PET-OMat-S (machine-learned potential) run on tetragonal ScPt2Ni intermetallic (space group I4/mmm) finished: compression modulus = 171 GPa
MACE-MPA-0 (machine-learned potential) run on cubic lutetium aluminum oxide (Lu3AlO) (space group Pm-3m) finished: compression modulus = 83 GPa
PBEsol run on VSi4 (space group Im-3m) finished: compression modulus = 130 GPa
MACE-MPA-0 (machine-learned potential) run on hexagonal nickel copper germanide (Ni6CuGe) (space group P-6m2) finished: compression modulus = 173 GPa
HSE06 run on orthorhombic scandium tin selenide (Sc4SnSe3) (space group Cmmm) finished: compression modulus = 80 GPa
r2SCAN run on trigonal thallium magnesium bismuth iodide (TlMgBiI6) (space group P312) finished: compression modulus = 15 GPa
MACE-MPA-0 (machine-learned potential) run on monoclinic FeNiCo16 intermetallic (space group C2/m) finished: compression modulus = 194 GPa
r2SCAN run on orthorhombic WNi3 intermetallic (space group Pmmn) finished: compression modulus = 273 GPa
r2SCAN run on Ba2PdS (space group R-3m), on the lattice of Ba2PdSe finished: compression modulus = 29 GPa
PBEsol run on orthorhombic Hf2Zr4RuSn2 intermetallic (space group Amm2) finished: compression modulus = 121 GPa
PBEsol run on hexagonal titanium nickel germanide (TiNi6Ge6) (space group P6/mmm) finished: compression modulus = 171 GPa
EAM (force field) run on rhombohedral CoPtNi5 intermetallic (space group R3m) finished: compression modulus = 179 GPa
PBEsol run on rhombohedral indium bismuth sulfide (In2BiS) (space group R-3m) finished: compression modulus = 55 GPa
r2SCAN run on tetragonal MgBeGe2P4 (space group I-4) finished: compression modulus = 81 GPa
HSE06 run on trigonal aluminum gallium nitride (Al9Ga3N2) (space group P-3m1) finished: compression modulus = 89 GPa
MACE-MPA-0 (machine-learned potential) run on tetragonal barium gallium hafnium oxide (BaGa2HfO6) (space group P4/mmm) finished: compression modulus = 165 GPa